DFT results

We ran r²SCAN ΔSCF on r²SCAN+rVV10 geometries on a surface Hf atom (bonded to 4 O and H; 0.9 Å below the adsorbate-free surface's top heavy atom) beside intact adsorbed B2H6 on HfO2(001) (monoclinic, clean surface) (areal coverage of 0.95 per square nanometer) (remark: its lab check passed, but had no case like this; the surface is metastable, as it has a lower form; its calibration, in a metal, may not carry over; at best metastable, as a reacted form is lower; a bond of the surface opens; less sure for a transition metal in a compound) and found that its binding energy E_b of the hafnium 4f7/2 level with respect to the vacuum level of the surface without adsorbates (calibrated to one measured line) is 22.46 eV.
When the gas-phase formation of Ga(CH3)2(PH2) and CH4 from Ga(CH3)3 and PH3 by protonolysis is calculated with ωB97X-D3(BJ), the entropy of reaction at 298 K and 1 bar is 0.8 J/(mol K) and the zero-point vibrational energy contribution to the heat of reaction is 7.3 kJ/mol.